| Crystal | Symmetry | System | Theory | Remark | Result |
|---|---|---|---|---|---|
| Al,P-codoped polar orthorhombic Hf0.5Zr0.5O2 (Pca2₁) with 6.25% Al and 6.25% P on the cation sites | - | stress-free, one quasi-random Hf14Zr14Al2P2O64 cell, uniform polarization reversal through the tetragonal structure | HSE06 on r²SCAN+rVV10 geometries | not checked against measurements; the tetragonal structure is distorted; the reversed state isn't stable | barrier to the t-phase 11.3 meV per formula unit |
| Zr4Al3 | P6/mmm, No. 191 | random vacancies on the Zr sublattice, 6.2 per 100 lattice sites, or 11% of the Zr sites, begun with parallel moments | GGA-PBEsol | many defects may have changed form on relaxing; relaxed without spin | mass density 5.14 g cm⁻³; volume change relative to the perfect crystal with the same number of lattice sites (uncertainty at least 0.5 percentage points) -2.6 % |
| monolayer HfS2 on a polar monolayer of CuGaP2Se6 | - | √3×√3 on 1×1 cells, rotated by 30°, the polar layer strained to fit, the polar layer's dipole away from HfS2, which lies on its side without the Cu | optB86b-vdW | not checked against measurements; rough, as the gap is nearly or fully closed; the polarity is only the starting one, as the polar layer doesn't keep both | VB edge position relative to E_vac on the upper side -5.382 eV; CB edge position vs. top vacuum level -5.317 eV |
| amorphous InGaZnO4 (cooled at 3 K/ps) | - | O atom (bonded to 1 In, 1 Ga and 1 Zn; 3.43 Å from the defect) at an O vacancy (charge +2; the missing O was bonded to 1 In and 1 Ga; nearest metals In at 2.3 Å, Zn at 2.9 Å, Ga at 3.1 Å, In at 3.2 Å and In at 3.3 Å) | HSE06 on r²SCAN geometries | such values missed their lab check; a learned potential made the glass; includes a lasting rearrangement of the glass | NQCC C_Q for ¹⁷O 5.98 MHz |
| In-Zn-O in the amorphous phase (In:Zn at. ratio 2:1) | - | O atom (bonded to 4 In; 3.96 Å from the defect) at an O vacancy (charge 0; the missing O was bonded to 3 In; nearest metals In at 1.6 Å, In at 2.0 Å, In at 2.4 Å, Zn at 3.1 Å and In at 3.5 Å) | HSE06 on r²SCAN geometries | such values missed their lab check; a learned potential made the glass | NQCC C_Q for ¹⁷O -2.69 MHz |
| reaction Ti(CH3)2Cp2* → Ti(CH3)2(Cp)* + (Cp)* on N/Ti-terminated TiN(100) | - | - | harmonic transition-state theory on RPBE//rev-vdW-DF2 | DFT didn't follow the whole path; the reactant is unbound in this method, so this means little | decadic logarithm of the forward rate coefficient in s⁻¹ at 200 °C -2.9; decadic logarithm of the forward rate coefficient in s⁻¹ at 300 °C -0.2; decadic logarithm of the forward rate coefficient in s⁻¹ at 400 °C 1.8 |
| beta-gallium(III) oxide | C2/m, No. 12 | Zn-vacancy pair (Zn(Ga)–V(O)), charge -1, on the O site with 3 Ga at 1.84 to 1.94 Å and the Ga site with 6 O at 1.94 to 2.07 Å, atom: Zn with 5 O at 1.98 to 2.15 Å, part of the defect | PBEsol ΔSCF on r²SCAN geometries | such values missed their lab check, which had only other elements | Zn 2p core-level shift with respect to Zn_Ga in the -1 charge state 0.47 eV |
| the aqueous oxidation of the Si-Si bond of Si(OH)3-SiH2F (a cluster model of silicon) by peracetic acid | - | 3 further explicit waters, etchant at 1 mol/L, multistep oxidation | r²SCAN-D4/SMD//B3LYP-D4 | this method missed its lab check; the change with temperature is unreliable; a lower path may exist | log10 k (Eyring, per bond, k in s⁻¹, 80 °C, 1 M etchant) 7.3 |
| Ti2AlC | P63/mmc | Re migration by the vacancy mechanism, on Al's site, paired with a vacancy of Al | r²SCAN | - | net atomic charge of Re from Bader analysis, lowest-energy state -2.66 e; μ(Re) in the lowest-energy state 0 μ_B; ΔV_rel (ground state) -5.5 Å³; nearest rhenium-aluminum separation in the lowest-energy state 2.72 Å; nearest rhenium-titanium separation in the lowest-energy state 2.73 Å |
| hydroxyl-covered wurtzite-type ZnO(0001) bearing 5.6 bridge-bonded OH groups per square nanometer | - | F atom (bonded to Cl; accepting an H bond from O) of intact adsorbed ClF3, coverage 0.92 per nm² | HSE06 ΔSCF on r²SCAN+rVV10 geometries | not checked against measurements; the slab has an unscreened polarization field; partly dissociated, with a bond stretched by over 18%; at best metastable, as a reacted form is lower; a bond of the surface opens; less sure, as electrons probably drifted into a level that the hole pulls down | F 1s BE relative to that of F bound to Cl in ClF3 vapor (1.61 Å from the adjacent heavy atom) -8.42 eV |
| the reaction SiH2SiH2* → 2 SiH2* on Sc/Si-terminated ScSi(010) (axes c < a < b) | - | - | RPBE//rev-vdW-DF2 | - | activation energy from the adsorbed reactant 0.78 eV |
| (0001)-oriented WZ GaN between two shorted SrNbO3(001) electrodes terminated by NbO2 planes | - | 8 cation planes thick, cubic perovskite SrNbO3 strained to fit the film, single domain | spin-polarized r²SCAN+rVV10 on geometries relaxed without spin | the same calculation in HSE06 missed its lab check; an interface reacted; sensitive to the k-mesh; in GaN, electron barriers came out too high and hole barriers too low | electron Schottky barrier height with polarization pointing away from the interface 0.68 eV; electron injection barrier at the electrode to which the polarization points 0.89 eV; hole Schottky barrier height with polarization pointing away from the interface 1.64 eV; hole barrier Φh at the interface with positive bound polarization charge 1.43 eV |
| wurtzite AlN | P63mc | Ga on Al's site next to a vacancy of Al, charge -2, spin 1/2, about Cs symmetry, nucleus: Al with 4 N at 1.80 to 1.93 Å, 3.8 Å from the atom with the most spin, mean of 2 alike | DD-PBE0 on HSE06 geometries | the isotropic part lacks core polarization | a_iso(²⁷Al) -1.52 MHz; ²⁷Al anisotropic hyperfine constant b (A∥ = a + 2b) 0.32 MHz |
| CH3-passivated Si(111) surface with every top Si atom bonded to one CH3 | - | one impact of a neutral 25 eV Ar atom, incident along the normal, on a line that passes 1.03 Å from H 2.3 Å above the top and 1.30 Å from H 2.3 Å above the top, slab at 0 K, depths below the host's highest atom, negative above it | r²SCAN molecular dynamics | one trajectory, not a mean | instantaneous projectile kinetic energy (t = 1.2 fs) 25.02 eV; instantaneous projectile kinetic energy (t = 7.1 fs) 24.81 eV; instantaneous projectile kinetic energy (t = 13.1 fs) 23.47 eV; instantaneous projectile kinetic energy (t = 19.4 fs) 19.68 eV; instantaneous projectile kinetic energy (t = 26.2 fs) 15.74 eV; instantaneous projectile kinetic energy (t = 33.6 fs) 14.33 eV |
| TiSi2 (Strukturbericht C54), (131) twin boundary, Ni on Ti site | - | one solute atom per 0.73 nm², with a the shortest axis and c the longest | GGA-PBEsol | not checked against measurements | free-surface minus interface segregation energy per solute atom (Rice-Wang, negative = embrittling), with the most stable site on either fracture surface -1.29 eV |
| Al(CH3)3 on Al-terminated RuAl(100) with 11.2 preadsorbed CO per nm² | - | 1.07 nm² cell | rev-vdW-DF2 | it may split as it lands | net charge of the adsorbed species by Bader analysis 0.04 e; work-function difference between the surface with and without the adsorbate 0.11 eV; largest harmonic frequency of the adsorbed species 3018 cm⁻¹ |
| clean rutile SnO2(110) slab | - | ordered monolayer of the sulfonic acid C4H10O3S (R-SO3H → RSO3* + H*, R = butyl, H* on a surface anion), 3.11 molecules per nm², 2 per cell | optB88-vdW on rev-vdW-DF2 geometries | not checked against measurements; sensitive to the slab's thickness | reaction energy per molecule relative to the uncoated surface and gas-phase molecules (negative = favorable) -3.15 eV |
| In-Zn-O in the amorphous phase (In:Zn at. ratio 1:5) | - | Zn atom (bonded to 4 O and 1 H; to 4 O without the defect; 1.76 Å from the defect) at interstitial H (charge -1; as H on metal; nearest metals Zn at 1.7 Å, Zn at 1.8 Å, Zn at 2.2 Å, Zn at 2.7 Å and Zn at 2.7 Å) | r²SCAN | such values missed their lab check; a learned potential made the glass; usually not the lowest form at this charge | ⁶⁷Zn quadrupole coupling C_Q (eQV_zz/h) 18.1 MHz; η (EFG) 0.20 |
| bare Ir(111) surface | - | ordered monolayer of the thiol C2H6S (R-SH → RS* + ½ H2, R = ethyl) | optB88-vdW on rev-vdW-DF2 geometries | this kind of calculation missed its lab check | coverage Γ of lowest E per molecule (tested at 3.93, 4.49 and 5.24) 3.93 molecules/nm² |
| clean hexagonal La2O3(0001) | - | intact adsorbed EtSH, coverage 0.83 per nm² | r²SCAN on r²SCAN+rVV10 geometries | at best metastable, as a reacted form is lower | adsorbate-induced vacuum level shift relative to the adsorbate-free surface -0.21 eV |
| a shorted capacitor of wurtzite Al0.67Sc0.33N (0001) between Pt(111) electrodes | - | 8 cation planes thick, ordered alloy with zigzag chains of the rarer cation, fcc Pt strained to fit the film, abrupt single-domain model, with W in place of the metal of the electrode's first plane at its top interface, polarized away from the top interface, planes counted from the interface that the polarization points away from | r²SCAN+rVV10 | not checked against measurements | Fermi-level density of states of cation layer 1 0.034 per eV per cation; Fermi-level density of states of cation layer 2 0.0034 per eV per cation; Fermi-level density of states of cation layer 3 0.00042 per eV per cation; Fermi-level density of states of cation layer 4 4.6e-05 per eV per cation; Fermi-level density of states of cation layer 5 0.00024 per eV per cation; Fermi-level density of states of cation layer 6 0.00053 per eV per cation |
| α-cristobalite SiO2(101) with 4.9 single Si-OH groups per nm² | - | reaction O-VO(OiPr)2* + H → O-VO(OiPr)(OCMe2)* + H2 (hydrogen abstraction by a radical; following O-H* + VO(OiPr)3 → O-VO(OiPr)2* + iPrOH; the grafted V is bonded to one O of the surface), 1.63 nm² cell | HSE06-D3(BJ)//r²SCAN+rVV10 | not checked against measurements | forward reaction barrier from the adsorbed state 0.06 eV; energy of the transition state above the separated reactants 0.12 eV; energy barrier of the reverse surface reaction, from adsorbed products 1.65 eV; overall energy barrier including desorption (largest rise from any state to a later one) 0.12 eV |
| ordered In0.5Al0.5P | P-4m2, No. 115 | substitutional Rh impurity at the Al site (Rh(Al)) | r²SCAN with HSE06 band edges | a charge may not be stable | maximum stable charge state, q_max 2 e |
| beta-silicon nitride | - | Hf-Si pair (Hf(Si)–Si(N)), charge 0, spin 1/2, on the N site with 3 Si at a mean 1.74 Å, about C1 symmetry, nucleus: N with 4 Si at 1.80 to 2.03 Å, 2.03 Å from the atom with the most spin | PBEsol on HSE06 geometries | - | isotropic ¹⁴N hfcc 2.54 MHz; ¹⁴N dipolar HFCC A_dip (A∥ = A_iso + 2A_dip) 2.27 MHz; e²Qq/h (¹⁴N) -1.17 MHz; spin-up minus spin-down electron count in the atom's Voronoi cell 0.041 electrons |
| slab model of the antipolar orthorhombic Pbca Hf0.5Zr0.5O2 (201) surface (free-standing, 12 cation layers) | - | indexed on a 10.0 × 5.2 × 5.1 Å cell, Hf and Zr in alternate planes, bare | one-shot HSE06 on r²SCAN+rVV10 orbitals and geometries | not checked against measurements; the k-mesh can miss a band edge | mean IE of the two faces 6.83 eV; mean electron affinity of the two faces 1.54 eV; calculated energy gap (counting any surface states) 5.3 eV |
| interstitial H in amorphous In-Ge-O with an In/Ge atomic ratio of 5/1 | - | - | HISS | a learned potential made the glass; not checked against measurements; some of its traps are shallow in r2SCAN, and may ionise in a larger cell | standard deviation of the (+1/-1) charge transition level over sites 0.20 eV; σ of ε(+1/-1) over sites, after any downhill hop at each charge 0.19 eV |
| gas-phase addition MoO2(C5H7O2)2 + NH3 → Mo(NH2O)(C5H7O2)2(OH) | - | acac: acetylacetonate | ωB97M-V//ωB97X-D3(BJ) | not checked against measurements | enthalpy of activation at 298 K (triplet pathway, from separated reactants) 279.4 kJ mol⁻¹ |
| aqueous conversion of [Mo(OH)4(H2O)2] and C6H8O7 into [Mo(C6H6O7)(OH)2(H2O)] with elimination of 3 H2O | - | ligand, in any protonation state: citrate | ωB97M-V/C-PCM//B3LYP-D4 with no outer waters | not checked against measurements, and ωB97M-V/SMD's mean absolute error on binding constants is 9.3 log units | log10(Keq) at T = 25 °C 10.7 |
| reaction CoCp(CO)2* → Co(cyclo[CCHCHCHCH])(CO)2* + H* on Si-terminated CoSi2(111) precovered with 2.7 N(CH3)2 per nm² | - | 1.49 nm² cell | optB88-vdW//rev-vdW-DF2 | the same calculation in rev-vdW-DF2 missed its lab check on clean surfaces' barriers | activation energy from the adsorbed reactant 1.32 eV; transition-state energy referenced to the vapour-phase reactant 0.00 eV; TS energy shift, covered minus clean surface, gas-referenced 0.36 eV |
| 4H-silicon carbide | - | Ga-Ga pair (Ga(Si)–Ga(Si)), in its lowest form at each charge | r²SCAN | the spin is unsure; not checked against measurements | lowest eigenvalue of the elastic dipole tensor in charge state 0 (positive for lattice expansion) -0.8 eV; P2 (q = 0), elastic dipole tensor eigenvalue with P1 ≤ P2 ≤ P3 (positive for expansion) 17.4 eV; largest principal value of the elastic dipole tensor in charge state 0 (positive for lattice expansion) 18.1 eV |
| Ga-Zn-O in the amorphous phase (Ga:Zn at. ratio 1:2) | - | Zn atom (bonded to 4 O; 3.40 Å from the defect) at an O vacancy holding one H (charge +1; as H on metal; the missing O was bonded to 1 Ga and 2 Zn; nearest metals Ga at 1.7 Å, Zn at 1.9 Å, Zn at 3.3 Å, Zn at 3.3 Å and Ga at 3.3 Å) | LAK on r²SCAN geometries | such values missed their lab check; a learned potential made the glass | ⁶⁷Zn quadrupole coupling C_Q (eQV_zz/h) 13.5 MHz |
| hafnium disilicide | Cmcm, No. 63 | C49 structure, axes c < a < b, in tension along [001], other stresses relaxed | r²SCAN | past the first instability in r2SCAN | σ_true (tension, ε = 12.5%) 20.0 GPa; σ_true (tension, ε = 15%) 22.7 GPa; σ_true (tension, ε = 17.5%) 25.2 GPa; σ_true (tension, ε = 20%) 26.6 GPa; σ_true (tension, ε = 22.5%) 27.8 GPa; σ_true (tension, ε = 25%) 28.2 GPa |